Simulation summary

1. low-density non-crystalline InGaZnO4 (mass density 5.24 g/cm³), O atom (neighbours Ga at 1.83 Å (which has 4 O), Ga at 1.89 Å (5 O), Ga at 1.95 Å (5 O)), defect-free quenched configuration #1: HSE06 ΔSCF on r2SCAN geometries (remark: not checked against measurements; a learned potential made the glass) XPS chemical shift ΔE_b of the O 1s level relative to its mean in the defect-free film 0.23 eV